perovskite SrTiO3 with 3 Nd for Sr and 3 Al for Ti in 8 formula units, one quasi-random cell, stress-free, space group P1 by r2SCAN+rVV10 (remark: not checked against measurements; 4f levels left out) => fractional contribution of oxygen to the valence band edge 0.96, Ti weight at the conduction band minimum (CBM) 0.96